Calculated properties

The ligand transfer O* + SF4 → O-SF3* + F*, which hands F to a top Ti atom (originally bonded to 5 O) on bare (110) surface of rutile TiO2 (cell area 1.15 nm²) was studied in ωB97M-V//r2SCAN+rVV10 (remark: not checked against measurements; sensitive to the slab's thickness), where its adsorption energy of the reactant in the initial state, negative when bound equals -0.88 eV and its reaction energy ΔEr from the isolated reactants to the product equals -1.57 eV. Within harmonic transition-state theory on r2SCAN+rVV10//rev-vdW-DF2, the reaction Al(CH3)2Cl* → Al(CH3)2* + Cl* on Al-terminated γ-TiAl(110) precovered with 6.6 I per nm² (A = 1.37 nm²) (remark: the same calculation in rev-vdW-DF2 missed its lab check on clean surfaces' barriers; the surface itself rearranges; the layer rearranges into a higher form than its reference, and a lower one may exist; may include a further rebuilding of the surface; any barrier to entering the layer is left out; the slab's lower magnetic state isn't used; may be too fast, as any rise to the separated fragments isn't counted) is found to have a log10 of the reactive sticking coefficient at 300 °C, neglecting site blocking by the layer of -5.1. Within HSE06 on r2SCAN geometries, an O vacancy with one H 2.3 Å away (charge 0; as H on metal; the missing O was bonded to 2 In and 1 Ga; the metals nearest to the vacant site are Ga at 1.7 Å, In at 1.8 Å, In at 2.5 Å, Ga at 2.9 Å and Zn at 3.1 Å) in amorphous multicomponent oxide with In, Ga and Zn cations in a mole ratio of 2:3:1 (remark: not checked against measurements; a learned potential made the glass; this form is never the stable one in HSE06) is found to have an rms EPR linewidth ΔB_rms (whole pattern, In, Ga and H hyperfine structure) of 150.5 mT, a square root of the second central moment of the full EPR spectrum due to In, Ga and H hyperfine interactions without the nucleus contributing most of 49.5 mT and a participation ratio P of the spin distribution (~170-atom cell, whole cell = 1) of 0.055. the metathesis reaction RuHCl3 + SiH4 → RuH2Cl2 + SiH3Cl in the gas phase was studied in PBE0-D3(BJ)//ωB97X-D3(BJ) (remark: not checked against measurements; a ground state's spin is unsure; spin-contaminated), where its ΔH‡(298 K) relative to separated reactants on the singlet surface equals -4.5 kJ/mol. an isolated Ti adatom on strained Rh(111) (in-plane εxx = εyy = −1.5%) was studied in RPBE (remark: the same calculation in r2SCAN+rVV10 missed its lab check on metal adatoms), where its adatom binding energy relative to the free atom (negative = bound) equals -5.848 eV. A surface Ni atom (bonded to 5 Si, and to Ti of the adsorbate; 0.1 Å below the adsorbate-free surface's top heavy atom) beside reacted TiBr4 (split into Br3Ti (on Ni and Si) and Br (on Si)) on bare NiSi (010) substrate (Pnma axes, b < a, c) (at a coverage of 0.89/nm²) was studied in r2SCAN ΔSCF on r2SCAN+rVV10 geometries (remark: its lab check passed, but had no case like this; the thin slab distorts; the surface is metastable, as it has a lower form; other products may be lower), where its ΔBE(Ni 2p3/2) vs. the substrate peak equals -0.28 eV, its ΔBE_initial(Ni 2p3/2) vs. substrate peak equals -0.25 eV and its Ni 2p3/2 XPS shift due to final-state effects, measured from the substrate's own peak equals -0.03 eV. Si–Si bond scission in Si(OH)3-Si(SiH3)2GeH3 (SiGe cluster model) by aqueous F⁻ (3 additional explicit water molecules, 1 M etchant, associative mechanism) was studied in r2SCAN-D4/SMD//B3LYP-D4 (remark: this method missed its lab check), where its ΔGPC relative to isolated reactants (T = 25 °C) equals -70.1 kJ/mol. N_{O}-Al_{Zr} in m-ZrO2 (charge -1, spin 1/2, on the O site with 3 Zr at a mean 2.09 Å, about C1 symmetry, nucleus: O with 1 Al at 1.86 Å and 2 Zr at 2.02 to 2.14 Å, 2.76 Å from the atom with the most spin) was studied in DD-PBE0 on HSE06 geometries (remark: this charge is never the stable one), where its a_iso(¹⁷O) equals -5.68 MHz, its electron–nuclear dipolar coupling constant T for ¹⁷O (A∥ = A_iso + 2T) equals -2.68 MHz, its nuclear quadrupole coupling constant of ¹⁷O equals -0.92 MHz and its local spin population from Voronoi analysis equals 0.015 electrons. A Zn atom (bonded to 4 O; 2.68 Å from the defect) at interstitial H (charge -1; as a hydroxyl; nearest metals Zn at 2.4 Å, Ga at 2.4 Å, Zn at 2.5 Å, Zn at 2.7 Å and Zn at 2.7 Å) in Ga-Zn-O in the amorphous phase (Ga:Zn at. ratio 1:5) was studied in HSE06 on r2SCAN geometries (remark: such values missed their lab check; a learned potential made the glass; metals trap two of the electrons, and in HSE06 such forms are almost never as stable as charge +1; includes a lasting rearrangement of the glass), where its ⁶⁷Zn NMR quadrupolar coupling parameter C_Q equals 43.6 MHz. Within PW6B95-D3(BJ)//ωB97X-D3(BJ), the product complex for the gas-phase ligand-exchange reaction TaI5 + GeH4 → TaHI4 + GeH3I (spin multiplicity 1) (remark: not checked against measurements) is found to have an enthalpy minus the summed enthalpies of the isolated reactants, all at 298 K of -1.1 kJ/mol. Within r2SCAN molecular dynamics, the recoil ejection of N from the surface of N/Mo(110) at a coverage of 1.2 atoms/nm² (single trajectory, topmost N bonded to 4 Mo atoms of the slab and given 6.955 eV of kinetic energy along the outward normal, 0.84 nm² supercell, T = 0 K) is found to have a sphere-integrated magnetic moment on the N after 5.74 fs of 0.00 μ_B, a sphere-integrated magnetic moment on the N after 13.21 fs of 0.89 μ_B, a sphere-integrated magnetic moment on the N after 25.07 fs of 1.58 μ_B, a sphere-integrated magnetic moment on the N after 41.5 fs of 1.79 μ_B and a sphere-integrated magnetic moment on the N after 61.15 fs of 1.87 μ_B. Within BEEF-vdW + harmonic transition-state theory on rescaled rev-vdW-DF2 geometries and vibrations, inward diffusion of O at the Si/Ti-terminated Ti5Si3(0001) surface (the most weakly bound atom of an adsorbed layer of 10.4 O atoms/nm² (5 per cell), with the others left on the surface, from its most stable site on the surface to that up to 2.15 Å deep) (remark: not checked against measurements; metastable, as a structure with one of the layer's atoms under the surface lies lower; the saddle leads to a state with another adatom moved) is found to have a log10 k (k in s⁻¹) at 200 °C of 5.6, a log10 k (k in s⁻¹) at 300 °C of 6.9 and a log10 k (k in s⁻¹) at 400 °C of 7.8.